PBEsol+D3(BJ) run on Sn₂S₂SeTe (#156), -0.75% biaxial strain in the (0001) plane, indexed on the ordered cell finished: density of states within about 0.4 eV of the Fermi level = 0.262 states/eV per atom
RPBE run on MgSn₂ZnO₄ (#123) finished: density of states within about 0.4 eV of the Fermi level = 0.148 states/eV per atom
LDA run on AgCd (Pm-3m) finished: density of states within about 0.4 eV of the Fermi level = 0.282 states/eV per atom
GFN1-xTB (tight binding) run on CSi₃ (#160), P replacing Si (P_Si) (next to 1 C), 1/21 substitution finished: density of states within about 0.4 eV of the Fermi level = 0.150 states/eV per atom
PBE run on Au₂PbP₂ (#63), neutral Pb vacancy (V_Pb), 30 atoms per supercell finished: density of states within about 0.4 eV of the Fermi level = 0.343 states/eV per atom
PBEsol+D3(BJ) run on LaZn₃PbSi (#194) (remark: doubtful) finished: density of states within about 0.4 eV of the Fermi level = 0.465 states/eV per atom
PW91 run on SnCSi₆ (#6) finished: density of states within about 0.4 eV of the Fermi level = 0.160 states/eV per atom
SCAN run on beta-MoGe2 (I4/mmm), Pb substituting for Mo, under +1% of biaxial strain in the (001) plane, 1 in 9 finished: density of states within about 0.4 eV of the Fermi level = 0.296 states/eV per atom